According to r2SCAN+rVV10//rev-vdW-DF2, HN(CH₃)₂ on tetragonal MoSi₂(112) with Si termination (remark: the same calculation in rev-vdW-DF2 missed its lab check on binding energies) has a harmonic free energy of adsorption at 10 Pa and 200 °C of -0.26 eV, a harmonic free energy of adsorption at 10 Pa and 300 °C of -0.01 eV and a harmonic free energy of adsorption at 10 Pa and 400 °C of 0.24 eV.